First-principles data

* tetragonal copper silver tantalum selenide CuAg2TaSe4 [P-42m]: DFT-PBE (remark: doubtful: it includes the strain energy of another functional's geometry) alloy formation enthalpy from the P-43m parent compounds Cu3TaSe4 and Ag3TaSe4 -6.040 meV per atom